{"formula": "C3NH5Br", "sg": "P-1", "case": "2D slab, thickness of 2 layers", "xc": "rVV10", "remark": "doubtful", "hole effective mass m_h* harmonically averaged over directions [m_0]": 8.048}
{"formula": "Sr4Zn2As2BiSb", "sg": "Cm", "xc": "WC", "remark": "doubtful: the gap is so narrow that the bands may be inverted", "hole effective mass m_h* harmonically averaged over directions [m_0]": 0.133}
{"formula": "ZrPtSSe3", "sg": "Pm", "case": "2D slab, thickness of 2 layers", "xc": "r²SCAN+D3(BJ)", "remark": "doubtful", "hole effective mass m_h* harmonically averaged over directions [m_0]": 0.584}
{"formula": "In4AlGa3S6Se2", "case": "2D slab", "xc": "GGA-PBEsol", "hole effective mass m_h* harmonically averaged over directions [m_0]": 3.749, "ΔE_mix vs. isostructural 2D In2Ga2S3Se and 2D In2Al2S3Se [meV atom⁻¹]": -2.814}